{"formula": "tetragonal perovskite CsAgF3", "xc": "DFT (PBE)", "density of states within about 0.4 eV of the Fermi energy [states/eV per atom]": 0.240}
{"formula": "ThPb", "case": "thin film exposing the (11-20) face, slab thickness of about 9 Å", "xc": "DFT (PBEsol)", "unit-cell parameter a [angstrom]": 5.896, "unit-cell parameter b [angstrom]": 6.031, "mean distance to the closest neighbouring atom [angstrom]": 3.316, "distance between the outermost atomic planes [angstrom]": 6.814}
{"formula": "tetragonal BaZnSbF", "sg": "P4/nmm", "case": "In dopant on a Zn site (InZn), site fraction 1/8", "xc": "DFT (PBE)", "substitution energy E_sub [eV]": 0.35}
{"formula": "cubic ordered Cs0.5Rb0.5CdF3", "sg": "Fm-3m", "xc": "rSCAN", "remark": "doubtful: it includes the strain energy of another functional's geometry", "energy of mixing ΔE_mix (reference states: CsCdF3 and RbCdF3, both in space group Pm-3m) [meV per atom]": 1.399}
{"formula": "orthorhombic HfNbN2", "sg": "Pmma", "case": "neutral Nb-on-Hf antisite defect (NbHf), supercell size: 32 atoms, reference: pure elements", "xc": "DFT (PBE)", "formation enthalpy [eV]": 0.87}
{"formula": "24R-SiC", "case": "In dopant on a Si site (InSi) (site 7 of 8), with 12.5% indium", "observed": "undoped SiC (24R, R3m): band gap 2.73 eV (8 K, exciton energy gap)", "xc": "DFT (PBE)", "remark": "doubtful", "calculated largest gap near EF [eV]": 0.315}
{"formula": "orthorhombic ZrPtGe2", "sg": "Pmn2_1", "case": "(1 0 0) surface, d_slab = 4.1 Å", "xc": "DFT (r2SCAN)", "remark": "doubtful", "electron work function [eV]": 4.55}
{"formula": "monoclinic Ge2Si", "sg": "C2/m", "case": "(1 0 0) surface, H-capped slab of thickness 12.0 Å", "xc": "DFT (PBE)", "surface energy referenced to the bulk and molecular H2 [J/m^2]": 0.258}
{"formula": "monoclinic GaInO3", "sg": "Cm", "xc": "SevenNet-l3i5 (machine-learned potential)", "enthalpy of formation [eV atom⁻¹]": -1.62}
{"formula": "cubic MoOSe", "sg": "P2_13", "case": "(0 0 1) surface, d_slab = 11.1 Å", "xc": "DFT (r2SCAN)", "remark": "doubtful: the cells may differ in a second way, such as a distortion that only some of them made, so their differences needn't come from the stated change", "surface energy γ [J/m^2]": 0.08}
{"formula": "delta-WN", "case": "O dopant on a N site (ON), site fraction 1/18", "xc": "DFT (r2SCAN)", "unit-cell parameter a [angstrom]": 2.858, "unit cell dimension c [angstrom]": 2.937, "average distance from the dopant site to its 6 nearest neighbors [angstrom]": 2.332, "change in cell volume per atom [%]": 1.337}
{"formula": "Al3GaSb4", "sg": "P-43m", "xc": "PET-OMAD-S (machine-learned potential)", "VRH shear modulus G [GPa]": 28.60, "Young's modulus E in the Hill approximation [GPa]": 71.37, "stiffness matrix element C11 [GPa]": 73.23, "stiffness matrix element C12 [GPa]": 34.07, "stiffness matrix element C44 [GPa]": 36.87}
{"formula": "trigonal ordered CdSe0.5Te0.5", "sg": "P3m1", "case": "(11-20) surface, d_slab = 6.8 Å", "xc": "DFT-LDA", "conduction band minimum below the vacuum level [eV]": 3.85}
{"formula": "CsRb3H4", "sg": "Pm-3m", "case": "neutral Cs interstitial, 32-atom cell, from the pure elements", "xc": "DFT (PBE)", "remark": "doubtful: it includes the strain energy of another functional's geometry", "formation enthalpy [eV]": 2.40}
{"formula": "In2Si2O7", "sg": "C2/m", "case": "(110) surface, 15.6 Å film", "xc": "HSE06@PBE", "valence band maximum below the vacuum level [eV]": 8.67}
{"formula": "Co2AlSi2", "sg": "P-3m1", "case": "(0001) surface, 18.5 Å film", "xc": "DFT (PBEsol)", "electron work function [eV]": 4.96}